Computed values

Calculations on LiAlTi2O6 [Pmm2] (at 6 GPa) with PBE yield a longest distance from Ti to its first shell of neighbours of 1.900 Å and a change in volume of -19.31 %.
With r²SCAN, we obtain for MgZrTiO5 [Amm2] a longest distance from Ti to its first shell of neighbours of 2.172 Å.
Calculations on TiVO4 [Pc] (-3% biaxial strain in the (010) plane) with PBEsol yield a longest distance from Ti to its first shell of neighbours of 1.965 Å and a strain normal to the (010) plane of 3.373 %.
Calculations on WTi3Si4 [Pmm2] (-0.5% biaxial strain in the (001) plane) with PBE yield a longest distance from Ti to its first shell of neighbours of 2.996 Å and a strain normal to the (001) plane of 0.532 %.